water-solvated [BiF2(OH)(H2O)2] complex, distorted square-based pyramidal, singlet spin state / ωB97M-V/SMD//B3LYP-D4 with no outer waters / smallest WBI between Bi and a bonded F atom: 0.45 / largest Bi–F Wiberg bond order: 0.46 / Bi-OH bond order (Wiberg): 0.68 / min. Bi–O(aqua) Wiberg bond order (WBO): 0.15 / WBI_max(Bi–OH₂): 0.16